DFT results

transition-state theory on HSE06-D3(BJ)//r²SCAN+rVV10 with a ωB97M-V cluster correction run on amorphous SiO2 with 4.1 F per nm², etch step (*O)2SiF2 + CH3F(g) → (*O)SiF3 + *OCH3 (CH3F breaking the Si-O back bond), at the Si that starts bonded to F at 1.56, F at 1.58, O at 1.60 and O at 1.61 Å, whose 1.61 Å bond breaks, 1.45 nm² cell (remark: r2SCAN+rVV10 missed its lab check on barriers; one patch of a glass that a learned potential made; one site of one small amorphous model; the surface is metastable, as it has a lower form) finished: log10 reaction rate (s⁻¹ per free site, from gas, 1 Torr, 25 °C) = -36.0, log10 reaction rate (s⁻¹ per free site, from gas, 1 Torr, 250 °C) = -19.7, log10 reaction rate (s⁻¹ per free site, from gas, 1 Torr, 600 °C) = -10.8, log10(k/s⁻¹) for barrier crossing from the adsorbed state at 25 °C = -30.9, log10(k/s⁻¹) for barrier crossing from the adsorbed state at 250 °C = -13.0, log10(k/s⁻¹) for barrier crossing from the adsorbed state at 600 °C = -3.4